Computed values

Ag₃PdSc₄ (space group P4/mmm, tetragonal) | r²SCAN | electron-phonon resistivity at 300 K 20.5 μΩ cm
BeS₄Zn₃ (space group I-42m, tetragonal) | PBEsol | hole eff. mass (directional harmonic avg.) 0.419 m₀ | G_VRH 40.55 GPa | Young's modulus (Voigt–Reuss–Hill average) 104.8 GPa | total-energy difference E − E_P-43m -7.94 meV atom⁻¹ | Poisson's ratio (Voigt–Reuss–Hill average) 0.292
AlCHfTa (space group P-6m2, hexagonal), lattice fixed to that of TiTaAlC | HSEsol | electronic density of states near the Fermi level (within about 0.2 eV) 0.225 states/eV per atom
Cd2Zn2S3Se (space group Cmm2), +1.2% uniaxial strain along [010] | WC | elastic strain energy 0.629 meV atom⁻¹ | stress along the uniaxial loading direction (positive for tension) 0.774 GPa
stannite-type Cu₂HgS₄Sn | r2SCAN+SOC | mean atomic volume 21.3 Å³ per atom
Rh₃Sr₂Zn (space group R-3m, rhombohedral) | PET-OMat-S (machine-learned potential) | mean atomic volume 19.7 Å³ per atom
TlAlO2 (space group P63/mmc) | r²SCAN | density 8.725 g/cc | mean nearest-neighbour distance 2.058 Å | lattice parameter a 2.940 Å | lattice parameter c 13.39 Å | mean bond length between the Tl site and its 2 nearest neighbours 2.405 Å
MgSe₄Te₂Zn₅ (space group Cm, monoclinic) | HSE06 | theoretical band gap 1.75 eV
Cu₂GaInTe₄ (space group I-42m, tetragonal), under biaxial strain of +1% in the (001) plane | r2SCAN+D3(BJ)-ATM+SOC | mean atomic volume 28.6 Å³ per atom
AuMo₂Pt (space group Cmmm, orthorhombic), lattice fixed to that of Nb₂PtAu | HISS | electronic density of states near the Fermi level (within about 0.2 eV) 0.712 states/eV per atom | ⟨vF⟩ 4.309 10⁵ m/s
N₂SrTa (space group R-3m, rhombohedral), lattice fixed to that of CaTaN₂ | r²SCAN (remark: without LO-TO splitting) | top zone-centre optical mode 671 cm⁻¹
Al₂LaNi₅ (space group I4/mmm, tetragonal) | r²SCAN | electronic density of states near the Fermi level (within about 0.2 eV) 0.413 states/eV per atom
Br₆Ge₂Sn (space group C2/m, monoclinic) | GW (G₀W₀@HSE06) | theoretical band gap 3.21 eV
Co₂NbZn (space group Fm-3m, cubic), under biaxial strain of +1.2% in the (001) plane | r²SCAN | theoretical band gap 0.00 eV
Se₄Sn₃Te₂ (space group P-3m1, trigonal) | rVV10 | electronic density of states near the Fermi level (within about 0.2 eV) 0.376 states/eV per atom
Au₂PSe₄ (space group I-42m, tetragonal) | PBEsol | lowest ω_opt(Γ) (< 0 if imaginary) 28.98 cm⁻¹
Ca₄O₅Sr (space group C2/m, monoclinic), under biaxial strain of -0.8% in the (001) plane | PBEsol | static k value 17.0
CsHSe (space group R3m, rhombohedral) | PBEsol | electron band mass 0.32 m₀
3R-MoSe2 (space group R3m), -1.2% biaxial strain in the (0001) plane | CHGNet 0.3.0+D3(BJ) (machine-learned potential) | elastic strain energy 4.427 meV atom⁻¹ | mean in-plane stress σ∥ (positive = tensile) -2.849 GPa
AlHKSb (space group R3m, rhombohedral), under biaxial strain of +2% in the (0001) plane | PBEsol | theoretical band gap 1.73 eV
AlNSr (space group P4/nmm, tetragonal) | HSE06 | bulk modulus B 70 GPa
CuLaPdZn (space group R3m, rhombohedral), under biaxial strain of -3.6% in the (11-20) plane | r2SCAN+D3(BJ)-ATM+SOC | electronic density of states near the Fermi level (within about 0.2 eV) 0.522 states/eV per atom | ⟨vF⟩ 5.228 10⁵ m/s | mean in-plane stress σ∥ (positive = tensile) -5.268 GPa
YSeF (space group P4/nmm) | r²SCAN | lattice parameter a 3.874 Å | lattice parameter c 7.078 Å | density 5.841 g/cc | mean nearest-neighbour distance 2.613 Å
N₂SiZn (space group R-3m, rhombohedral) | PET-OMat-S (machine-learned potential) | G_VRH 78.25 GPa | Young's modulus (Voigt–Reuss–Hill average) 210.0 GPa | elastic constant C11 484.8 GPa | elastic constant C12 139.9 GPa | elastic constant C13 98.09 GPa | elastic constant C33 370.9 GPa